Computed values

compound & space group & case & method & result & experimental value \\
\hline
SrCu$_2$O$_2$ & I4$_1$/amd & under uniaxial strain of +1% in the [001] direction & optB86b-vdW & total energy per atom referenced to zero strain 0.615 meV atom⁻¹; σ (uniaxial, tension positive) 1.366 GPa & - \\
NiAs-type titanium(II) sulfide & - & - & HISS & theoretical band gap 0.00 eV & - \\
CdPtNiPb & F-43m & - & HSE06 & softest optical mode frequency at q = 0 (negative if unstable) 66.34 cm⁻¹ & - \\
Hf$_2$Mn$_3$Fe & R-3m & - & SevenNet-l3i5 (machine-learned potential) & elastic constant C$_{44}$ 29.94 GPa; Poisson's ratio (Voigt–Reuss–Hill average) 0.402; v$_L$ (polycrystal) 4.202 km s⁻¹; transverse acoustic velocity v$_T$ in polycrystalline form 1.700 km s⁻¹; Debye characteristic temperature from elastic data 235.9 K & - \\
Ga3AlN4 & P3m1 & +2.4% biaxial strain in the (0001) plane, other dimensions held & PBEsol & total energy per atom referenced to zero strain 18.02 meV atom⁻¹; ⟨σ$_∥$⟩ (tension positive) 10.38 GPa & - \\
Pb$_2$CdSSe$_2$ & Imm2 & - & PET-MAD-S 1.6 (machine-learned potential) & softest optical mode frequency at q = 0 (negative if unstable) 15.55 cm⁻¹ & - \\
NaBrF$_2$ & P6$_3$/mmc & - & r2SCAN & reciprocal of the direction-averaged inverse hole effective mass 1.321 m₀ & - \\
lonsdaleite (carbon) & - & - & PBEsol & theoretical band gap 3.05 eV & C (phase not stated): band gap 5.4 eV \\